[rev-vdW-DF2//r²SCAN+rVV10] α-cristobalite SiO2(101) with a surface NH2 density of 4.9 nm⁻², etch step (*O)2SiF2 + HF(g) → (*O)SiF3 + *OH (HF breaking the Si-O back bond; once the site has reacted with 1 HF), 1.63 nm² cell (remark: r2SCAN+rVV10 missed its lab check on barriers; the surface is metastable, as it has a lower form): forward barrier from the adsorbed state = 1.34 eV, energy of the transition state with respect to the infinitely separated reactants = 0.75 eV, back-reaction barrier = 0.85 eV